First-principles data

Calculations on CsZr$_6$BCl$_{14}$ (#64) with r²SCAN+rVV10 yield a formation energy of -2.17 eV/atom. Calculations on BaHgS$_2$ (#140) with r²SCAN+rVV10 yield a B$_0$ of 38 GPa.